Compound & Symmetry & System & Functional & Remark & Result & observed \\
\hline
ilmenite-type MnGeO3 & R-3 & +1.6% biaxial strain in the (0001) plane & PET-OMat-S (machine-learned potential) & - & energy relative to the unstrained cell 6.287 meV/atom; mean in-plane stress, positive in tension 5.632 GPa & - \\
Al4P3Sb & Amm2 & - & GFN1-xTB (tight binding) & - & volume 22.1 Å³/atom & - \\
hexagonal MoSc$_{2}$N$_{2}$O$_{2}$ & P$\bar{6}$m2, No. 187 & - & DFT-PBEsol & - & volume 11.9 Å³/atom & - \\
tetragonal CuGe$_{2}$ & I4/mmm, No. 139 & - & DFT-PBEsol & - & density 7.227 g/cm³; mean distance to the nearest neighbour 2.605 Å; lattice constant a 3.497 Å; lattice constant c 7.845 Å; shortest distance from Cu to another atom 2.605 Å & - \\
corundum-type titanium sesquioxide & - & +0.5% biaxial strain in the (10-10) plane & DFT (LDA) & - & energy relative to the unstrained cell 0.589 meV/atom; mean in-plane stress, positive in tension 1.777 GPa & - \\
cubic Rb$_{2}$MgCaF$_{6}$ & Fm$\bar{3}$m, No. 225 & +1% uniaxial strain along [001], other dimensions held & HSE06@PBE & - & calculated smallest direct gap 8.849 eV & - \\
GeS & R3m & - & RPBE & doubtful: it relaxed to a cell whose proportions differ from the given one's by over 8% & bulk modulus 21 GPa & GeS (alpha-SnS type, Pnma): bulk modulus = 40.7 GPa \\
GeBiSbS$_{4}$ & - & two-dimensional crystal & DFT-HSE06 & - & calculated smallest direct gap 0.733 eV & - \\